1. HfAg (P4/nmm): PBEsol + Boltzmann transport with electron-phonon scattering (remark: the same calculation in r2SCAN missed its lab check on Hall coefficients for a constant mean free path) ordinary Hall coefficient R0 at 295 K in a weak field parallel to a (negative for electron-like carriers) 1.83 ×10⁻¹⁰ m³/C, low-field ordinary RH (295 K, H ∥ c) 0.395 ×10⁻¹⁰ m³/C, direction-averaged initial slope dρ_H/dB of the ordinary Hall resistivity at 295 K (negative if electron-like) 1.35 ×10⁻¹⁰ m³/C, phonon-limited μH at 295 K (from directional averages) 9.5 cm2/V·s
2. cubic yttrium(III) oxide (Ia3̄), Na interstitial (Naᵢ), with the pure elements as reservoirs: rev-vdW-DF2 with HSE06 band edges (remark: a lower state may be missing; not checked against measurements) E_form (EF at midgap) 0.75 eV, favored charge state for the Fermi level at the gap center 1 e